DFT results

silicon ditelluride (P21/c, no. 14) by rev-vdW-DF2 => formation energy per atom 0.0 eV per atom
ordered In0.375Ga0.5Al0.125P (Pm, no. 6) by GGA-PBEsol => formation energy per atom -0.3 eV per atom
intermetallic CrRuIr2 (P4/mmm, no. 123) by SCAN (remark: doubtful) => formation energy per atom -0.3 eV per atom
calcium hexafluorotitanate (Fm-3m, no. 225) by OFR2 => formation energy per atom -3.6 eV per atom
Ru4PtCu3Al8 (Amm2) by GGA-PBEsol => formation energy per atom -0.6 eV per atom
aluminum tin telluride (Al2SnTe) (I-42d, no. 122) by GGA-PBEsol => formation energy per atom -0.1 eV per atom
intermetallic CuSnBi2 (I-42d, no. 122) by PET-OMAD-S (machine-learned potential) => formation energy per atom 0.2 eV per atom
NiAuSn8 (C222) by PET-OMat-S (machine-learned potential) => formation energy per atom -0.1 eV per atom
intermetallic CePt2Zn3 (P6/mmm, no. 191) by PET-OMat-S (machine-learned potential) => formation energy per atom -0.7 eV per atom
Au3GeS4 (Pmn21, no. 31) by GGA-PBEsol => formation energy per atom 0.0 eV per atom
YLuIn2Al4 (P4/mmm) by GGA-PBEsol => formation energy per atom -0.4 eV per atom
ordered PbZr0.5Ti0.5O3 (Fm-3m, no. 225) by MACE-MPA-0+D3(BJ) (machine-learned potential) => formation energy per atom -2.5 eV per atom